First-principles data

compound  case  theory  remark  result
clean α-Al2O3(0001)  C atom (bonded to O and 2 C, and to O of the surface) of intact adsorbed hexafluoroacetylacetone (enol), areal coverage of 0.73 per square nanometer  r²SCAN ΔSCF on r²SCAN+rVV10 geometries  its lab check passed, but had no case like this; at best metastable, as a reacted form is lower; a bond of the surface opens  C 1s BE (vs. E_vac of the adsorbate-free surface, one-point calibration to experiment) 294.31 eV
uncovered (111) face of CoSi2 with a terminal silicon–cobalt–silicon trilayer  C atom (bonded to H and 2 C; one of 3 alike) of intact adsorbed pyridine, areal coverage of 0.91 per square nanometer  RPBE ΔSCF on r²SCAN+rVV10 geometries  its lab check passed, but had no case like this  binding energy of the C 1s photoemission line (zero at the Fermi level, calibrated using one measured line) 284.92 eV
gaseous ethylene (C2H4)  C atom (bonded to 2 H and C; one of 2 alike), isolated molecule  RPBE ΔSCF on r²SCAN+rVV10 geometries  -  E_B(C 1s) (E_vac = 0, calibrated to one experimental line) 290.81 eV; ΔBE(C 1s) vs. gas-phase CH4 (reference C bonded to 4 H) -0.03 eV
a-SiO2 with OH coverage of 4.1 nm⁻²  C atom (in C9H24HfN3; bonded to 3 H and C; one of 3 alike) of the adsorbed product of the step O-H* + Hf(NEtMe)4 → O-Hf(NEtMe)3* + HNEtMe, areal coverage of 0.69 per square nanometer  HSE06 ΔSCF on r²SCAN+rVV10 geometries  its lab check passed, but had no case like this; one small patch, and a learned potential made the glass; the surface is metastable, as it has a lower form; the product may have lower forms  C 1s BE (vs. E_vac of the adsorbate-free surface, one-point calibration to experiment) 290.28 eV
gaseous (1,3-cyclohexadiene)(methylcyclopentadienyl)iridium (Ir(MeCp)(chd))  C atom (bonded to H, 2 C and Ir; C-C 1.44 to 1.52 Å, C-Ir 2.13 Å; one of 2 alike), free molecule  HSE06 ΔSCF on r²SCAN+rVV10 geometries  its lab check passed, but lacked some of these elements  E_B(C 1s) (E_vac = 0, calibrated to one experimental line) 289.50 eV; ΔBE(C 1s) vs. gas-phase CH4 (reference C bonded to 4 H) -1.34 eV
gaseous 4-methylamino-3-penten-2-one (Hacnac)  C atom (bonded to H and 2 C), free molecule  PBEsol ΔSCF on r²SCAN+rVV10 geometries  -  E_B(C 1s) (E_vac = 0, calibrated to one experimental line) 289.44 eV; ΔBE(C 1s) vs. gas-phase CH4 (reference C bonded to 4 H) -1.40 eV
clean C54-TiSi2(001)  C atom (bonded to H, 2 C and Hf; one of 2 alike) of intact adsorbed HfCp(NMe2)3, areal coverage of 0.64 per square nanometer  PBEsol ΔSCF on r²SCAN+rVV10 geometries  its lab check passed, but had no case like this; the thin slab distorts; the surface is metastable, as it has a lower form; partly dissociated, with a bond stretched by over 18%  binding energy of the C 1s photoemission line (zero at the Fermi level, calibrated using one measured line) 284.40 eV
gaseous 1-isopropylcyclopentadiene (iPrCpH)  C atom (bonded to 2 H and 2 C), free molecule  HSE06 ΔSCF on r²SCAN+rVV10 geometries  -  E_B(C 1s) (E_vac = 0, calibrated to one experimental line) 290.65 eV; ΔBE(C 1s) vs. gas-phase CH4 (reference C bonded to 4 H) -0.19 eV
clean Rh(111)  C atom (bonded to 3 H and C; 6.5 Å above the adsorbate-free surface's top heavy atom) of intact adsorbed Si(OEt)4, areal coverage of 1.01 per square nanometer  PBEsol ΔSCF on r²SCAN+rVV10 geometries  its lab check passed, but had no case like this; the hole is probably overscreened in this small cell; a charge-transfer final state, so the main line may lie higher  binding energy of the C 1s photoemission line (zero at the Fermi level, calibrated using one measured line) 286.49 eV
gaseous butanethiol (BuSH)  C atom (bonded to 2 H and 2 C; the lower in binding energy of 2 such), free molecule  PBEsol ΔSCF on r²SCAN+rVV10 geometries  -  E_B(C 1s) (E_vac = 0, calibrated to one experimental line) 290.70 eV; ΔBE(C 1s) vs. gas-phase CH4 (reference C bonded to 4 H) -0.14 eV
clean Cu(111)  C atom (bonded to H and 2 N) of intact adsorbed imidazole, areal coverage of 1.14 per square nanometer  PBEsol ΔSCF on r²SCAN+rVV10 geometries  its lab check passed, but had no case like this  binding energy of the C 1s photoemission line (zero at the Fermi level, calibrated using one measured line) 286.42 eV
pristine p(2×2)-reconstructed Si(100) with buckled dimers  C atom (bonded to H, 2 C and Mg; one of 4 alike) of intact adsorbed MgCp2, areal coverage of 0.85 per square nanometer  r²SCAN ΔSCF on r²SCAN+rVV10 geometries  its lab check passed, but had no case like this; partly dissociated, with a bond stretched by over 18%; less sure, as electrons probably drifted into a level that the hole pulls down  C 1s BE (vs. E_vac of the adsorbate-free surface, one-point calibration to experiment) 289.80 eV